compound & space group & theory & ρ [g/cm³] & energy relative to competing phases [meV per atom] & cohesive energy per atom [eV per atom] & density of states at the Fermi level [per eV per atom] \\
\hline
LaPdSn3 & Cmmm, No. 65 & r2SCAN & 7.69 & 0 & 4.26 & 0.28 \\
CaPd3Si2 & C2/m, No. 12 & r2SCAN & 6.85 & 25 & 4.74 & 0.40 \\